Computed values

Compound; Space group; Case; Functional; Remark; Average volume per atom [A^3/atom]
Y4SbS3; I4/mmm; -; r2SCAN+SOC; -; 23.5
AgNa2Au; I-4m2; -; HSE06 hybrid DFT; -; 20.9
Cs4AsI; R-3m; -; PET-OMat-S (machine-learned potential); -; 61.5
Li3EuBi2S6; C2/m; -; r2SCAN meta-GGA; -; 21.5
LaAuS2; P21/m; +1.2% uniaxial strain along [100]; PET-OMat-S (machine-learned potential); doubtful; 31.8
AlBiPAs; P-4m2; -; rMS-RPBEl; -; 27.9
AuSr2Sb; I4/mmm; -; N12-SX; -; 30.5
AuRu2Y3; P4/mmm; +3% uniaxial strain along [100]; PET-OMAD-S (machine-learned potential); -; 20.3